Calculated properties

tetragonal SnGeTe2 (P4/mmm) was studied in RPA@r2SCAN (remark: doubtful: the cell and its end members may not have kept one structure), where its energy of mixing from SnTe and GeTe in the Fm-3m structure equals 27.25 meV/atom.

Within SCAN+rVV10, cubic Sn3GeTe4 (Pm-3m) (remark: doubtful: the cell and its end members may not have kept one structure) is found to have an energy of mixing from SnTe and GeTe in the Fm-3m structure of 18.52 meV/atom.